First-principles data

ωB97M-V//ωB97X-D3(BJ) gives the gas-phase reaction GeBr$_{3}$I⁻ → GeBr$_{3}$⁻ + I (remark: not checked against measurements) a dissociation energy at 0 K of 0.87 eV.

RPBE//rev-vdW-DF2 gives Mo(C$_{6}$H$_{6}$)(CO)(a) → Mo(C$_{6}$H$_{6}$)(a) + CO(a) on oxygen-precovered molybdenum (110) at 8.0 O nm⁻² (1.12 nm² of surface per periodic cell) (remark: the barrier may be too high, as the path starts above the reactants' lowest state; the layer rearranges into a higher form than its reference, and a lower one may exist) a reverse barrier height, E$_{b}$,rev, from products at infinite separation on the surface of 0.73 eV.

HSE06-D3(BJ)//r²SCAN+rVV10 gives the reaction [C5H9O2]* + HfCp(NMe2)3 → NMe2* + [C5H9O2]Hf(C5H5)(NMe2)2 (HfCp(NMe2)3 = (cyclopentadienyl)tris(dimethylamido)hafnium) at a full inhibitor layer of pivalic acid (bound by tBuCOOH + OH* → C5H9O2* + H2O; 2.8 per nm²) on OH-terminated amorphous SiO$_{2}$ (4.1 OH nm⁻²) (cell footprint 1.45 nm²) (remark: not checked against measurements; one patch of a glass that a learned potential made; the slab has a lower form) a reaction energy from the separated reactants to the adsorbed products of -1.09 eV and an overall reaction energy, separated reactants to separated products of -0.85 eV.

optB88-vdW//rev-vdW-DF2 gives the reaction 5 TaN(s) + NH3(g) → Ta5N6(s) + 3/2 H2(g) (remark: not checked against measurements) an E$_{elec}$(products) − E$_{elec}$(reactants) of -0.15 eV, a free energy change of the reaction at 200 °C, 1 bar of each gas of -0.71 eV, a free energy change of the reaction at 300 °C, 1 bar of each gas of -0.76 eV and a free energy change of the reaction at 400 °C, 1 bar of each gas of -0.81 eV.

DD-RSH-CAM predicts that interstitial Ar in HfO2 (Pca21) has a d$_{min}$(Ar–Hf), q = +4 of 2.43 Å, a d$_{min}$(Ar–O), q = 0 of 2.39 Å and a d$_{min}$(Ar–O), q = -2 of 2.39 Å.

HSE06 gives w-Al$_{0.75}$Sc$_{0.25}$N with 18.8% Zr and 6.25% compensating vacancies on the cation sublattice (fully relaxed, single Al$_{24}$Sc$_{12}$Zr$_{9}$N$_{48}$ SQS) (remark: not checked against measurements) a unit-cell dimension a of 3.429 Å and a c-axis lattice parameter of 4.657 Å.

r²SCAN gives an O atom (neighbours Ga at 1.87 Å (which has 5 O), Ga at 1.87 Å (4 O), Ga at 1.96 Å (5 O)) in InGaZnO$_{4}$ in a low-density amorphous state at 4.75 g/cm³ (quenched, defect-free, sample ID 7) (remark: not checked against measurements; a learned potential made the glass) an initial-state contribution to the O 1s binding energy shift from the average over O atoms in the defect-free film of 0.35 eV.

LAK on r²SCAN geometries predicts that a Ga atom (bonded to 4 O; 3.31 Å from the defect) at interstitial H (charge -1; as a hydroxyl; nearest metals Ga at 2.4 Å, In at 2.6 Å, Ga at 2.6 Å, In at 3.0 Å and Zn at 3.1 Å) in a-InGaZnO (In:Ga:Zn = 2:3:1) (remark: such values missed their lab check; a learned potential made the glass; metals trap two of the electrons, and in HSE06 such forms are almost never as stable as charge +1) has a NQCC C_Q for Ga-71 of 17.4 MHz.

r²SCAN+rVV10//rev-vdW-DF2 gives the reaction Rh(EtCp)(cod)* + O* → Rh(cyclo[CCH2CH2CHCHCH2CH2CH])(EtCp)* + OH* on Rh(211) (cod: 1,5-cyclooctadiene) (remark: this method puts whole depositions too far uphill; the slab's lower magnetic state isn't used) a ΔE$_{rxn}$ (species adsorbed separately) of -0.49 eV.

r²SCAN+rVV10 gives Sb-doped polar orthorhombic Hf$_{0.5}$Zr$_{0.5}$O$_{2}$ (Pca2₁) with Sb on 18.8% of cation sites and charge-compensating vacancies on 4.69% of O sites (zero external stress, single Hf$_{13}$Zr$_{13}$Sb$_{6}$O$_{61}$ SQS cell, concerted ferroelectric switching by O migration across the cation layers via Pbcm) (remark: this method missed its lab check; real films switch at far lower fields) an intrinsic E$_{c}$ from the steepest slope of the path (forward) of 15.4 MV/cm and an intrinsic coercive field from the maximum slope of the switching path, backward of 12.3 MV/cm.

r²SCAN+rVV10//rev-vdW-DF2 predicts that adsorbed NH on Al-terminated θ-CuAl$_{2}$(001) (remark: the same calculation in rev-vdW-DF2 missed its lab check) has a ΔE$_{f}$ [NH$_{3}$(g)/H$_{2}$(g) reference] of -1.43 eV.

r²SCAN+rVV10 predicts that a B atom (in BCl2; bonded to 2 Cl, and to Si of the surface) of reacted BCl3 (split into BCl2 (on Si) and Cl (on Si)) on bare Si(100) in the p(2×2) buckled-dimer reconstruction (adsorbate coverage of 0.85 per nm²) (remark: other products may be lower) has a smallest bond length d(B–Cl) of 1.74 Å, a length of the longest boron–chlorine bond of 1.75 Å, a B(adsorbate)-Si(surface) bond distance of 2.00 Å and a vertical distance above the highest heavy atom of the adsorbate-free surface of 1.5 Å.

B3LYP-D4/C-PCM predicts that the first transition state in the aqueous cleavage of the Si-H bond of Si(SiH3)2(OH)-H (a cluster model of silicon) by OH⁻ (3 further explicit waters, etchant at 1 mol/L, associative path; at this point: Si-O forms) has a Si–H_LG distance (LG: leaving group) of 1.518 Å, a modulus of the imaginary frequency ω$_{i}$ of 118 cm^-1, a Si···O distance for the bond being formed of 2.356 Å and a bond angle between the attacking and departing groups of 176 deg.

r²SCAN on r²SCAN+rVV10 geometries gives a surface Ru atom (bonded to O and 9 Ru, and to Cl of the adsorbate; 1.1 Å below the adsorbate-free surface's top heavy atom; one of 2 alike) beside the adsorbed product of the step HfCl4 → HfCl3* + Cl* on Ru(0001) with a quarter monolayer of atomic oxygen adsorbed at hcp hollows in a (2×2) arrangement (adsorbate coverage of 0.99 per nm²) (remark: the product may have lower forms) a Bader charge on Ru in the ground state of 0.33 e and a QTAIM charge of Ru in the presence of the core hole, including the hole's charge of 0.01 e.

HSE06 predicts that a C dangling bond (backed by three C) near the interface of SiO2 on diamond(111) (0.8 Å into the diamond from interface 2, total charge 0, reaction: C• + H2 → C-H + H) (remark: one path at one site in one model; not checked against measurements) has an activation barrier in the forward direction of 0.08 eV, a barrier height for the reverse reaction of 0.33 eV and an energy of reaction (final minus initial state) of -0.24 eV.

DD-PBE0 on HSE06 geometries gives a Ge vacancy defect adjacent to a F interstitial ($\mathrm{v_{Ge}}$–$\mathrm{F_{i}}$) in zinc-blende Si$_{0.5}$Ge$_{0.5}$ (F$\bar{4}$3m) (an ordered alloy, charge -2, spin 1/2, about Cs symmetry, nucleus: Si with 1 F at 1.62 Å and 3 Si at 2.33 to 2.34 Å, part of the defect, 4.12 Å from the atom with the most spin) (remark: the isotropic part lacks core polarization) an isotropic HFCC of ²⁹Si of -0.54 MHz and a ²⁹Si anisotropic hyperfine parameter b (with A∥ = a + 2b) of -0.52 MHz.

r²SCAN+rVV10 gives a free-standing Hf$_{0.5}$Zr$_{0.5}$O$_{2}$ slab (parent phase: polar orthorhombic Pca21, orientation: (101), cation layers: 8) (clean slab, biaxial strain of +1.5%, polar axis along c, alternating Hf/Zr layers) (remark: not checked against measurements; includes the effect of the field from its faces' net charge; it may have no barrier to the lower form; only metastable) a half the slab's total excess 2D stress along the 5.11 Å lattice vector (tensile positive) of -3.93 N/m, a half the slab's total excess 2D stress perpendicular to the 5.11 Å lattice vector (tensile positive) of -0.48 N/m and a magnitude of the excess shear stress per face along the 5.11 Å cell edge of 0.28 N/m.

ωB97M-V//r²SCAN+rVV10 predicts that Hf(MeCp)2Me(OMe) adsorbed on β-Si3N4(0001) with 6.0 F and 6.0 NH per nm² (coverage 0.67 per nm², intact) (remark: not checked against measurements) has a binding energy to the surface (negative if bound) of -0.85 eV.

HSE06 predicts that an Si2=N• dangling bond near the Si$_{3}$N$_{4}$/Si(001) interface (3.0 Å into the amorphous Si3N4 from interface 1, total charge 0, reaction: N• + H2 → N-H + H) (remark: one path at one site in one model; the released atom ends up bonded, not free; an end point may not be fully relaxed; more than one step, with one saddle converged; the path dips below its end; not checked against measurements) has a barrier height for the reverse reaction of 1.21 eV.

r²SCAN predicts that a C-on-O substitution adjacent to a W-on-In substitution ($\mathrm{C_{O}}$–$\mathrm{W_{In}}$) in bixbyite In$_{2}$O$_{3}$ (charge +3, C1 symmetry, atom: the defect's C, with 1 O, 1 W and 2 In as neighbours) has a highest local vibrational mode (LVM) frequency with only this atom allowed to move of 854 cm^-1, a single-atom vibrational frequency along the axis of intermediate stiffness with all other atoms frozen of 539 cm^-1 and a single-atom vibrational frequency in the softest direction with all other atoms frozen of 398 cm^-1.

ωB97M-V/SMD//B3LYP-D4 predicts that Ge-Si bond breaking by HF(aq) in SiGe modeled as a GeH(OH)$_{2}$-SiH$_{3}$ cluster (3 additional explicit H₂O, etchant at 1 mol L⁻¹, associative reaction path) (remark: this method missed its lab check) has a relative Gibbs energy of the pre-reactive complex (25 °C, separated reactants as zero) of 17.4 kJ/mol, a Gibbs free energy of the first intermediate (adduct) relative to the separated reactants at 25 °C of 57.4 kJ/mol, a G(TS2) − G(separated reactants) for the Ge–Si bond-breaking step at 25 °C of 157.0 kJ/mol, a relative Gibbs energy ΔG of INT2 (bond cleaved, incoming group bound to the central atom, 25 °C, separated reactants as zero) of 151.2 kJ/mol and a Gibbs free energy of the product complex relative to the separated reactants at 25 °C of -18.9 kJ/mol.

r²SCAN+rVV10 predicts that the fcc Rh(111) / one sheet of h-BN / fcc Rh(111) junction (listed from the bottom up, matched at 13:16:13 surface cells, strained by up to 1.8%, each crystal's close-packed rows turned from the last one's by 14° then 14°, the two leads aligned, taking the sheet's zigzag rows) (remark: an idealized interface; a layer is distorted or partly rebuilt) has an interlayer spacing (between the h-BN and the upper Rh) of 2.64 Å, a shortest B-Rh distance (between the h-BN and the upper Rh) of 2.28 Å and a shortest N-Rh distance (between the h-BN and the upper Rh) of 2.17 Å.

DD-RSH-CAM gives a Fe interstitial ($\mathrm{Fe_{i}}$) in B$_{4}$C (Cm) (remark: a lower state may be missing; this method missed its lab check on levels) a PL band width W(300 K) for hole capture by the 0 state of 0.45 eV.

a mean-field microkinetic model on rev-vdW-DF2 (worse than guessing on published processes) gives thermal ALD of NiSi on Ni/Si-terminated NiSi(111) from Ni(Me-amd)2, then SiH2I2 (doses: 10 Pa for 2 s then 100 Pa for 10 s, with 5 s purges, Me-amd: N,N'-dimethylacetamidinate) (remark: this model missed its lab check; growth from the precursor alone may be false; the precursor already loosens a ligand as it lands; the model has no sink for the precursor's carbon, so any that stays limits growth; some by-products' volatility is assumed; no growth of NiSi, with solid Si3N4 favoured; that may be false, as this functional puts deposition too far uphill) a net Ni GPC at 100 °C of 0.054 atoms/nm² and a net Si GPC at 100 °C of 0.054 atoms/nm².